formula; space group; system; functional; remark; result
SnGe4SSe4; R3m; (11-20) surface, 5.9 Å film; PBEsol; -; electron affinity 4.22 eV
θ-Al2O3; C2/m, #12; Au-on-Al substitution (6-fold site), 1 of 12 replaced; r²SCAN; -; "lattice constant a 11.50 Å; lattice constant b 2.997 Å; lattice constant c 5.798 Å; mean distance from the doped site to its 6 nearest neighbours 2.211 Å; change in volume per atom 3.028 %"
tetragonal SrCaO2; P4/mmm, #123; -; LMBJ; -; "calculated widest gap near the Fermi level 5.089 eV; calculated gap between filled and empty levels 5.089 eV"
antifluorite Mg2C; -; Ge-on-Mg substitution, 1 of 32 replaced; HISS; -; calculated gap between filled and empty levels 0.000 eV
wurtzite CdSe; P6_3mc, #186; Lu-on-Cd substitution, 1 of 18 replaced; HSE06; doubtful: it includes the strain energy of another functional's geometry; substitution energy -1.40 eV
La3CoAl3Si2; P-62m; (10-10) surface, 18.4 Å film; PBEsol; -; density of states within about 0.2 eV of the Fermi level 0.547 states/eV per atom
CdZn2O3; Cc; (010) surface, 5.0 Å film; r2SCAN+D4; -; ionization energy 5.43 eV
tetragonal Y5PdAl4; P4/mmm, #123; -; HSE06; -; calculated band gap 0.00 eV
tetragonal TaRh2Zn; I4/mmm, #139; Pt-on-Rh substitution, 1 of 16 replaced; BEEF-vdW; -; substitution energy -0.02 eV
W2MoVO8; Cmm2; (010) surface, 10.2 Å film; PBEsol; -; net moment 0.05 μB/atom
cubic LiScIrSb; F-43m, #216; -; HSE06; -; "calculated widest gap near the Fermi level 1.495 eV; calculated gap between filled and empty levels 1.495 eV"
Pb2SnSeTe2; P3m1; (11-20) surface, 6.7 Å film; r²SCAN; -; ionization energy 4.67 eV
monoclinic CaBiO2Cl (010) surface; P2_1/m, #11; 8.2 Å thick film; PBEsol; -; surface energy 0.56 J/m2
orthorhombic Ca2IrPdN2; Pmmm, #47; -; PBEsol; -; volume 16.3 Å³/atom
cubic Mg4SnGeO8; F-43m, #216; -; PBEsol; -; "mean electronic relative permittivity 3.593; long-wavelength refractive index (mean over directions) 1.895; birefringence (extraordinary less ordinary index) 0.000"
tetragonal CaMgF4; P4/mmm, #123; -; HSE06; -; volume 11.8 Å³/atom